Computed values

1. NpSn2F8 (space group C2/m): hybrid DFT (HSE06) theoretical VBM–CBM gap 3.31 eV
2. MgFeP2O7 (space group P-1): hybrid DFT (HSE06) theoretical VBM–CBM gap 4.27 eV
3. Rb3LiU2Se6 (space group C2/m): hybrid DFT (HSE06) theoretical VBM–CBM gap 2.13 eV
4. PbCeWO6 (space group P-31c): hybrid DFT (HSE06) theoretical VBM–CBM gap 2.63 eV